r²SCAN gives HfTi2SiC4 in P3m1 (biaxially strained by -0.8% in the (0001) plane) an out-of-plane strain normal to (0001) of 0.842 %.
HSE gives Ag4SSe in P4mm a ΔEf of -0.2 eV atom⁻¹.